{"formula": "K5ReO6", "sg": "C2/m, no. 12", "xc": "r²SCAN", "volume [Å³ per atom]": 16.5}
{"formula": "CaAlSiH", "sg": "P-3m1", "xc": "r2SCAN+D3", "density [g/cm³]": 2.31, "energy above competing phases [meV/atom]": 16}
{"formula": "SbF3", "sg": "Ama2", "xc": "r2SCAN, an upper bound", "depth of the polar well [meV per atom]": 51.1, "barrier to reversing the polarisation [meV per atom]": 51.1}
{"formula": "Sr2PbSe2S", "sg": "Imm2, no. 44", "xc": "r2SCAN+rVV10", "net magnetic moment [μB per atom]": 0.00}